DFT results

[r²SCAN+rVV10] defective SrZrO3 in the perovskite structure with 1 O vacancy and 1 Zr-site Mg per 8 f.u., most stable arrangement identified, P1 cell fully relaxed at 0 GPa (remark: not checked against measurements): largest deviation of O from its ideal lattice site = 0.51 angstrom